At the GGA-PBEsol level, a neutral Li vacancy (12-fold site) in Li3PrSb2 [P-3m1] (36-atom cell, from the pure elements) (remark: doubtful) shows a defect formation energy of 1.20 eV.